DFT results

Formula; Space group; Case; Functional; Remark; Result
Cu4AgLi3Ba4As8; I-42m; -; DFT-r2SCAN; -; "ρ 6.042 g/cm³; mean nearest-neighbor separation 2.726 angstrom; a 6.359 angstrom; c-axis lattice parameter 20.82 angstrom; mean Ag–neighbor distance (4 nearest neighbors) 2.728 angstrom; mean Li–neighbor distance (4 nearest neighbors) 2.698 angstrom"
Hf2TiMoN2; Amm2; (010) surface, 7.5 Å film; DFT-PBEsol; -; workfunction 3.8 eV
LaCuCdAs2; P3m1; neutral As vacancy (4-fold site), 45-atom cell, from the pure elements; DFT-HSE06; doubtful: it includes the strain energy of another functional's geometry; E_form 3.0 eV
HgCd2Ag3P3S12; C2; -; DFT (LDA); doubtful: it includes the strain energy of another functional's geometry; E_f -0.4 eV atom⁻¹
Zn4Ag(001); C2/m; 11.6 Å thin film; HSEsol; doubtful: it includes the strain energy of another functional's geometry; E_surf 1.0 J m⁻²
SnCs2Cl2At2; I4/mmm; -; DFT-HSE06; -; "a 5.672 angstrom; c-axis lattice parameter 19.62 angstrom; ρ 4.606 g/cm³; mean nearest-neighbor separation 3.222 angstrom; separation of the closest pair of atoms 2.836 angstrom"
Ta3MoAs3P; Cm; -; DFT-PBEsol; -; Debye characteristic temperature from elastic data 406.5 K
ordered CdS0.2Se0.8; I-4; -; vdW-DF2; -; calculated energy gap 0.6 eV
braggite Pt3PdS4; -; neutral Pd_S center, 32-atom supercell; DFT-HSE06; -; "calculated largest energy gap near the Fermi level 0.944 eV; calculated HOMO-LUMO gap 0.944 eV"
Ag2Pd5Mo; I4/mmm; -; DFT-r2SCAN; -; near-Fermi-level density of states (DOS, window half-width ≈ 0.4 eV) 0.697 states/eV per atom
Al4Ni3Rh(110); P4/mmm; 8.2 Å thin film; HSEsol; -; calculated energy gap 0.0 eV
BaLaZrTiN5; I4/mmm; -; WC; doubtful: it includes the strain energy of another functional's geometry; ΔH_mix relative to BaLaTi2N5 (P4/mmm) and BaLaZr2N5 (P4/mmm) 3.537 meV per atom
Ga2AlTe3; C2/m; neutral Xe interstitial, 36-atom cell; rVV10; -; "calculated largest energy gap near the Fermi level 0.276 eV; calculated HOMO-LUMO gap 0.276 eV"
Ir3Ga2Al; P4/mmm; (101) surface, 8.6 Å film; optB86b-vdW; doubtful: it includes the strain energy of another functional's geometry; E_surf 2.4 J m⁻²
Cs4Cl3Br; Pm-3m; S substituting for Br, 1 in 4; DFT-r2SCAN; -; substitution energy 3.3 eV
Mn6Ge2P; P-62m; -; DFT-PBEsol; doubtful: it relaxed to a cell whose proportions differ from the given one's by over 8%; "near-Fermi-level density of states (DOS, window half-width ≈ 0.2 eV) 0.765 states/eV per atom; spin polarization around the Fermi energy 58.84 %; VRH shear modulus G 82.82 GPa; Young's modulus (Voigt–Reuss–Hill average) 217.5 GPa; elastic tensor component C11 315.6 GPa; elastic tensor component C12 135.2 GPa"